With r2SCAN + SOC, we obtain for KTlZnCl4 (P21/m) a SOC-induced valence-band spin splitting of 0.00 meV, a valence-band spin-splitting coefficient α of 0.00 eV Å, an energy separation of the spin-split conduction bands of 0.00 meV and a SOC-induced spin-splitting parameter α (conduction band) of 0.00 eV Å.
Calculations on C5H11Cl2O3V (P-1) with r2SCAN + SOC yield a SOC-induced valence-band spin splitting of 0.00 meV, a valence-band spin-splitting coefficient α of 0.00 eV Å, an energy separation of the spin-split conduction bands of 0.00 meV and a SOC-induced spin-splitting parameter α (conduction band) of 0.00 eV Å.